Calculated properties

| compound | symmetry | system | method | remark | E_form [eV atom⁻¹] |
|---|---|---|---|---|---|
| tetragonal SnTi2SrO6 | P4/mmm, tetragonal | - | PBEsol | - | -2.80 |
| tetragonal MnCaSe3 | I4/m, tetragonal | - | SevenNet-l3i5 (machine-learned potential) | not the ground state; doubtful: it relaxed to a cell whose proportions differ from the given one's by over 8% | -0.89 |
| BiInSTe2 | - | atomically thin sheet | PET-OMAD-S (machine-learned potential) | - | -0.24 |
| orthorhombic Sn8S2Se3Te3 | Pmm2, orthorhombic | - | r²SCAN | doubtful: it includes the strain energy of another functional's geometry | -0.32 |
| ZrWHfC3 | P3m1 | - | PET-OMAD-S (machine-learned potential) | - | -0.67 |
| trigonal Al2Cr3Ti3C4 | P3m1, trigonal | - | PET-OMat-S (machine-learned potential) | - | -0.46 |
| Sr3FeCoO6 | R-3c | - | PBE+U | - | -2.46 |
| triclinic SnGeBi2Te5 | P1, triclinic | P1 site ordering, fraction of unlike pairs = 44% | SCAN | doubtful: it includes the strain energy of another functional's geometry | -0.10 |
| tetragonal SnPtBa6O2 | P4/mmm, tetragonal | - | SevenNet-0 (machine-learned potential) | - | -1.37 |
| trigonal Pb8NaK3 | P3m1, trigonal | - | PET-OMat-S (machine-learned potential) | - | -0.15 |
| tetragonal AgCs2PBr6 | P4/mmm, tetragonal | - | PBEsol | - | -1.06 |
| Ge2Pb3C3Sn2 | R3m | - | r²SCAN | doubtful: it includes the strain energy of another functional's geometry | 0.94 |
| monoclinic Nb2Zr5N7 | C2/m, monoclinic | - | PBE | - | -1.52 |
| monoclinic TiZrN2O | Cm, monoclinic | - | PBEsol | - | -2.10 |
| MoSnS3Se | Pm | - | r²SCAN+rVV10 | - | -0.44 |
| Co2AgAl | P-6m2 | - | PBE | - | 0.10 |